Calculated properties

Crystal, System, Theory, Remark, ²H QCC (C_Q) [MHz], EFG asymmetry parameter η
InGaZnO4 in a low-density amorphous state at 5.24 g/cm³, "H atom (neighbours Zn at 1.53 Å (which has 3 O), In at 2.39 Å (6 O); nearest O at 2.49 and 2.52 Å) at an O vacancy holding one H (charge -1; as H on metal; the missing O was bonded to 2 In and 1 Zn; nearest metals In at 1.6 Å, In at 1.8 Å, Zn at 2.2 Å, Zn at 2.6 Å and In at 3.4 Å)", r2SCAN, "such values missed their lab check, which had only other elements; a learned potential made the glass; metals trap two of the electrons, and in HSE06 such forms are almost never as stable as charge +1", 0.076, 0.12
amorphous In-Ga-Zn oxide (In:Ga:Zn = 1:3:2), "H atom (neighbours Zn at 1.57 Å (which has 3 O), Ga at 1.82 Å (4 O); nearest O at 2.39 and 2.48 Å; H at 2.25 Å) at an O vacancy holding two H (charge 0; as two H on metals; the missing O was bonded to 1 Ga and 3 Zn; nearest metals Ga at 1.8 Å, Zn at 2.0 Å, Zn at 2.2 Å, Zn at 2.2 Å and Ga at 3.0 Å)", r2SCAN, "such values missed their lab check, which had only other elements; a learned potential made the glass", 0.092, 0.11